DFT results

r2SCAN+rVV10 run on PbZrO3(011) [Pbam] covered by Ag3Sn(001) [Pmmn] finished: shortest distance across = 2.13 Å, interface dipole = 0.486 eV
r2SCAN+rVV10 run on P-6m2 WN(10-10) on R-3m NaInSe2(10-14) finished: shortest distance across = 3.30 Å, interface dipole = 0.503 eV